Computed values

- tungsten chromium boride (W₃CrB₂) in No. 42: r²SCAN Fermi-level DOS including spin-orbit effects 0.58 per eV per atom, SOC-corrected cohesive energy 6.67 eV atom⁻¹
- titanium palladium antimonide (Ti₃Pd₄Sb₄) in No. 6: r²SCAN Ti 3d orbital occupancy per atom 2.9, occupied Ti 3d band center relative to the Fermi level -1.76 eV, Pd 4d orbital occupancy per atom 9.3, occupied Pd 4d band center relative to the Fermi level -3.61 eV, Sb 5s orbital occupancy per atom 1.6, occupied Sb 5s band center relative to the Fermi level -10.17 eV